Calculated properties

According to DFT-PBEsol, Sn3CdS4 in P4/mmm has an atomic volume of 22.7 Å3/atom.